Simulation summary

[r2SCAN] C3N3S2Zr8 (P-3m1): spectral width of the hyperbolic regime = 0.00 eV, mean interband ε″ (800–2500 nm) = 41
[r2SCAN+rVV10] Ac3As2Se (Immm): spectral width of the hyperbolic regime = 0.00 eV, mean interband ε″ (800–2500 nm) = 0.18
[r2SCAN] Sc2Pd4GaSn (R-3m): spectral width of the hyperbolic regime = 0.00 eV, mean interband ε″ (800–2500 nm) = 29
[r2SCAN] Cu5PtZn6 (Cmmm): spectral width of the hyperbolic regime = 0.00 eV, mean interband ε″ (800–2500 nm) = 31
[r2SCAN] Rh3PtIn4 (I4/mmm): spectral width of the hyperbolic regime = 0.00 eV, mean interband ε″ (800–2500 nm) = 16
[r2SCAN+rVV10] Cu2LaO4Sb2Se2 (I4/mmm): spectral width of the hyperbolic regime = 0.49 eV, mean interband ε″ (800–2500 nm) = 5.8
[r2SCAN] GaLa4Pt3 (Pmm2): spectral width of the hyperbolic regime = 0.00 eV, mean interband ε″ (800–2500 nm) = 36
[r2SCAN] Au2GaSnSr (P4/nmm): spectral width of the hyperbolic regime = 0.00 eV, mean interband ε″ (800–2500 nm) = 35
[r2SCAN] In4IrSr (Cmcm): spectral width of the hyperbolic regime = 0.00 eV, mean interband ε″ (800–2500 nm) = 47
[r2SCAN] Al2O9Sr3Zr (P-3m1): spectral width of the hyperbolic regime = 0.00 eV, mean interband ε″ (800–2500 nm) = 3.5
[r2SCAN] BaCaGa3 (Cmcm): spectral width of the hyperbolic regime = 0.00 eV, mean interband ε″ (800–2500 nm) = 20
[r2SCAN] Ba3Cu2Al7 (R-3m): spectral width of the hyperbolic regime = 0.00 eV, mean interband ε″ (800–2500 nm) = 40
[r2SCAN] BaCu3 (R-3m): spectral width of the hyperbolic regime = 0.00 eV, mean interband ε″ (800–2500 nm) = 35
[r2SCAN] Al4Ge4La3 (C2/m): spectral width of the hyperbolic regime = 0.00 eV, mean interband ε″ (800–2500 nm) = 46
[r2SCAN] Ag3Ba2Zn (Fmmm): spectral width of the hyperbolic regime = 0.00 eV, mean interband ε″ (800–2500 nm) = 24
[r2SCAN] Pd9PtY2 (P4/mmm): spectral width of the hyperbolic regime = 0.00 eV, mean interband ε″ (800–2500 nm) = 41
[r2SCAN+rVV10] In5GaBi2 (Pbam): spectral width of the hyperbolic regime = 0.00 eV, mean interband ε″ (800–2500 nm) = 94
[r2SCAN] Hf4N4Sc (I4/m): spectral width of the hyperbolic regime = 0.00 eV, mean interband ε″ (800–2500 nm) = 37
[r2SCAN] La2Mg3Pd2 (C2/m): spectral width of the hyperbolic regime = 0.00 eV, mean interband ε″ (800–2500 nm) = 37
[r2SCAN] Au4Ga8SiSr (P4mm): spectral width of the hyperbolic regime = 0.00 eV, mean interband ε″ (800–2500 nm) = 44
[r2SCAN] LaMg11Zn (C2/m): spectral width of the hyperbolic regime = 0.00 eV, mean interband ε″ (800–2500 nm) = 62
[r2SCAN] Ta2AuC (P63/mmc): spectral width of the hyperbolic regime = 0.00 eV, mean interband ε″ (800–2500 nm) = 23
[r2SCAN] CuAuIn (Imma): spectral width of the hyperbolic regime = 0.00 eV, mean interband ε″ (800–2500 nm) = 45
[r2SCAN] PdRu2Y3 (P4/mmm): spectral width of the hyperbolic regime = 0.00 eV, mean interband ε″ (800–2500 nm) = 33
[r2SCAN+U+rVV10] Cs3Cu2CdBr9 (P-3m1): spectral width of the hyperbolic regime = 0.00 eV, mean interband ε″ (800–2500 nm) = 4.9
[r2SCAN] AgMg4Zr (P4/mmm): spectral width of the hyperbolic regime = 0.00 eV, mean interband ε″ (800–2500 nm) = 40
[r2SCAN] Al3Nb3Ti2 (Pmmm): spectral width of the hyperbolic regime = 0.00 eV, mean interband ε″ (800–2500 nm) = 55
[r2SCAN] Cu6Zn5Si (Cmmm): spectral width of the hyperbolic regime = 0.00 eV, mean interband ε″ (800–2500 nm) = 23
[r2SCAN] Pd5PtIn6 (Cmmm): spectral width of the hyperbolic regime = 0.00 eV, mean interband ε″ (800–2500 nm) = 5.6
[r2SCAN+rVV10] Cs2HgI (Cmcm): spectral width of the hyperbolic regime = 1.04 eV, mean interband ε″ (800–2500 nm) = 2.1
[r2SCAN] MoNbW (C2/m): spectral width of the hyperbolic regime = 0.00 eV, mean interband ε″ (800–2500 nm) = 35
[r2SCAN+rVV10] Ca2AgSb (P4/mmm): spectral width of the hyperbolic regime = 0.00 eV, mean interband ε″ (800–2500 nm) = 21